Computed values

rutile titania, diffusion of interstitial boron, 3+ charge state
functional: RPA+ on HSE06's orbitals
remark: this method missed its lab check
migration barrier (along [0 0 1]): 0.73 eV

zinc-blende ZnS, diffusion of interstitial indium, 3+ charge state
functional: CCSD(T) embedded in RPA+
remark: In r2SCAN a form with the displaced host atom further from the guest, or the host further rearranged, lies up to 0.3 eV below the lowest compact form; this method missed its lab check
migration barrier (in all three dimensions): 1.63 eV

zinc-blende indium(III) phosphide, diffusion of interstitial boron, 3+ charge state
functional: r2SCAN meta-GGA
remark: The lowest form's or the saddle's largest moves, in the smaller cell and then in HSE06, add up to over 0.8 Å, so HSE06's value is less sure
migration barrier (in all three dimensions): 1.16 eV

HfSiO4 in I41/amd, N migration by the interstitial mechanism, zircon-type, charge +3
functional: r2SCAN meta-GGA
migration barrier (in all three dimensions): 2.48 eV

4H-carborundum, diffusion of interstitial helium, neutral charge state
functional: RPA+ on HSE06's orbitals
remark: this method missed its lab check
migration barrier (within the (0 0 1) plane): 2.17 eV

wurtzite gallium(III) nitride, diffusion of interstitial bromine, 1+ charge state
functional: RPA+ on r2SCAN's orbitals
remark: In r2SCAN a form with the displaced host atom further from the guest, or the host further rearranged, lies up to 0.2 eV below the lowest compact form; this method missed its lab check
migration barrier (within the (0 0 1) plane): 1.03 eV

zinc-blende boron nitride in #216, migration of the Be_B–V_B pair, 4- charge state
functional: r2SCAN meta-GGA
remark: The guest and the vacancy have formal charges of one sign, so they may repel, and be kept together only by the definition
migration barrier (in all three dimensions): 3.52 eV
top of the highest hop in which the guest moves: 2.48 eV

3R-copper indium oxide, diffusion of interstitial copper, ion charge: 1, path: the easiest
functional: r2SCAN on a learned potential's paths
migration barrier: 0.13 eV

wurtzite beryllia, migration of the In_Be–V_Be pair, 1- charge state
functional: RPA+ on r2SCAN's orbitals
remark: this method missed its lab check
migration barrier (within the (0 0 1) plane): 2.19 eV

θ-aluminium oxide in #12, migration of the Cl_O–V_O pair, 1+ charge state
functional: HSE06 hybrid DFT
remark: At the highest saddle the closed shell isn't the lowest electronic state
migration barrier (along [0 1 0]): 4.69 eV
top of the highest hop in which the guest moves: 3.67 eV

rutile stannic oxide in #136, migration of the In_Sn–V_Sn pair, 5- charge state
functional: HSE06 hybrid DFT
remark: r2SCAN's barrier changed by -0.46 eV from the smaller supercell to the larger, so it may not be converged in the cell's size; The guest and the vacancy have formal charges of one sign, so they may repel, and be kept together only by the definition
migration barrier (in all three dimensions): 2.17 eV
top of the highest hop in which the guest moves: 2.04 eV

ordered ferroelectric hafnium zirconate in #7, diffusion of interstitial germanium, neutral charge state
functional: HSE06 hybrid DFT
migration barrier (along [0 0 1]): 1.40 eV

MoS2 in P63/mmc, Ag migration by the interstitial mechanism, bulk 2H, charge +1
functional: HSE06 hybrid DFT
migration barrier (within the (0 0 1) plane): 0.41 eV

AlAs in F-43m, Sb migration by the interstitial mechanism, zinc-blende, charge -1
functional: HSE06 hybrid DFT
remark: In r2SCAN a form with the displaced host atom further from the guest, or the host further rearranged, lies up to 0.6 eV below the lowest compact form
migration barrier (in all three dimensions): 0.74 eV

ZnTe, Ar migration by the interstitial mechanism, zinc-blende, charge 0
functional: r2SCAN meta-GGA
remark: this method missed its lab check
migration barrier (in all three dimensions): 0.95 eV

rock-salt tantalum monocarbide in #225, migration of the Ni_Ta–V_Ta pair
functional: r2SCAN meta-GGA
migration barrier (in all three dimensions): 3.71 eV
top of the highest hop in which the guest moves: 0.42 eV

cubic LaAlO3 in Pm-3m, O migration by the vacancy mechanism, charge: -2, path: the easiest
functional: HSE06 on a learned potential's paths
migration barrier: 0.56 eV

diamond-cubic carbon, diffusion of interstitial bromine, 1+ charge state
functional: RPA+ on r2SCAN's orbitals
remark: not checked against measurements
migration barrier (in all three dimensions): 5.41 eV

tetragonal zirconium oxide, diffusion of interstitial fluorine, 1- charge state
functional: RPA+ on r2SCAN's orbitals
remark: With this defect the whole of the smaller supercell can distort from the tetragonal structure, and fall in r2SCAN by 0.4 eV; this method missed its lab check
migration barrier (in all three dimensions): 1.34 eV

S1 Se3 Zn4 in #215, diffusion of interstitial zinc, ion charge: 2, path: the easiest
functional: r2SCAN on a learned potential's paths
migration barrier: 0.68 eV

bixbyite yttrium(III) oxide, diffusion of interstitial hydrogen, 1+ charge state
functional: HSE06 hybrid DFT
remark: this method missed its lab check
migration barrier (in all three dimensions): 0.94 eV

AlN, S migration by the interstitial mechanism, wurtzite, charge -2
functional: RPA+ on r2SCAN's orbitals
remark: r2SCAN's barrier changed by +0.35 eV from the smaller supercell to the larger, so it may not be converged in the cell's size; this method missed its lab check
migration barrier (within the (0 0 1) plane): 1.19 eV

rock-salt strontia, strontium vacancy diffusion, 2- charge state
functional: RPA+ on HSE06's orbitals
remark: not checked against measurements
migration barrier (one hop, over the shortest distance, 3.65 Å): 1.93 eV

ordered crystalline indium gallium zinc oxide, diffusion of interstitial iron, 2+ charge state, unpaired electrons: 4
functional: HSE06 hybrid DFT
remark: this method missed its lab check
migration barrier (along [0 1 0]): 0.38 eV

β-zinc diphosphide, zinc vacancy diffusion, ion charge: 2, path: the easiest
functional: r2SCAN on a learned potential's paths
migration barrier: 1.53 eV

zinc-blende gallium(III) phosphide, diffusion of interstitial nitrogen, neutral charge state, unpaired electrons: 1
functional: HSE06 hybrid DFT
migration barrier (in all three dimensions): 1.46 eV

zinc-blende cadmium(II) telluride in #216, diffusion of interstitial calcium, 2+ charge state
functional: r2SCAN meta-GGA
migration barrier (in all three dimensions): 1.09 eV

MgS, Mg migration by the vacancy mechanism, rock-salt, charge -2
functional: RPA+ on r2SCAN's orbitals
remark: not checked against measurements
migration barrier (one hop, over the shortest distance, 3.68 Å): 1.20 eV

BaLa2O4 in Pnma, O migration by the vacancy mechanism, charge: -2, path: the easiest
functional: HSE06 on a learned potential's paths
migration barrier: 0.37 eV

polar orthorhombic hafnium dioxide in #29, migration of the W_Hf–V_Hf pair, 2- charge state
functional: r2SCAN meta-GGA
migration barrier (along [1 0 0]): 2.92 eV
top of the highest hop in which the guest moves: 2.68 eV
upper bound on the migration barrier (within the (0 1 0) plane): 3.21 eV
upper bound on the migration barrier (in all three dimensions): 4.33 eV

LiTaO3 in R3c, F migration by the vacancy mechanism, rhombohedral, on O's site, paired with a vacancy of O, charge +3
functional: HSE06 hybrid DFT
remark: The guest and the vacancy have formal charges of one sign, so they may repel, and be kept together only by the definition
migration barrier (in all three dimensions): 1.02 eV
top of the highest hop in which the guest moves: 0.67 eV

A15 Mo3Ge, molybdenum vacancy diffusion, path: the easiest
functional: r2SCAN on a learned potential's paths
migration barrier: 1.70 eV